When KCrH4 (space group P-1) is calculated with r²SCAN, the calculated VBM–CBM gap is 2.92 eV. We ran r²SCAN on La2Rh3Ir2B4 (space group Fmmm) and found that its unscreened plasma energy of the conduction electrons is 2.63 eV, its minimum Drude plasma frequency over polarization directions is 1.88 eV, its lowest-energy plasmon is 13.17 eV, its solar absorptance of an opaque sample is 48 %, its visible transmittance T_vis at a film thickness of 10 nm is 25 % and its width of the photon-energy range with hyperbolic dispersion is 0.00 eV. We ran r²SCAN on GdCo2SiC (space group Cmcm) and found that its EF-referenced center of mass of the occupied Si 3p partial DOS is -3.69 eV, its per-atom electron population of the occupied C(2p) states is 3.1 and its EF-referenced center of mass of the occupied C 2p partial DOS is -4.17 eV. When MoO2ICl (space group Cc) is calculated with r2SCAN+rVV10, the per-atom electron population of the occupied Mo(4d) states is 3.7, the normalized first moment of the occupied Mo 4d projected density of states about the VBM is -4.85 eV, the per-atom electron population of the occupied O(2p) states is 4.6, the normalized first moment of the occupied O 2p projected density of states about the VBM is -4.37 eV, the per-atom electron population of the occupied I(5p) states is 5.0 and the normalized first moment of the occupied I 5p projected density of states about the VBM is -1.46 eV. When K3TlLa2O6 (space group C2/m) is calculated with r2SCAN shifted to the HSE06 gap, the threshold energy for direct absorption of 1 per micrometer is 3.62 eV, the calculated absorption onset relative to the band gap is 0.39 eV, the threshold energy for direct absorption of 10 per micrometer is 3.87 eV, the linear absorption coefficient (direct transitions, 589 nm) is 0.00 per μm and the ideal solar cell efficiency for a 0.5 μm thick absorber with direct absorption only is 0.8 %. When TbCuAl (space group P-62m) is calculated with r²SCAN, the per-atom electron population of the occupied Tb(5d) states is 2.3, the EF-referenced center of mass of the occupied Tb 5d partial DOS is -2.16 eV, the per-atom electron population of the occupied Cu(3d) states is 9.7, the EF-referenced center of mass of the occupied Cu 3d partial DOS is -3.49 eV, the per-atom electron population of the occupied Al(3p) states is 2.5 and the EF-referenced center of mass of the occupied Al 3p partial DOS is -2.50 eV. We ran r²SCAN on Fe2Ge (space group P-62m) and found that its magnetic polarization J is 1.38 T and its spin polarization P at the Fermi energy is -54 %. We ran r2SCAN+rVV10 on BaAgSnTe3 (space group P21/m) and found that its avg. Bader charge (Ag) is 0.05 e, its avg. Bader charge (Ba) is 1.38 e, its avg. Bader charge (Sn) is 0.83 e and its avg. Bader charge (Te) is -0.75 e.